Simulation summary

With r2SCAN+rVV10, we obtain for B2 Br8 K1 Rb1 (R3̄) an energy separation between the two highest valence bands of 0.00 eV.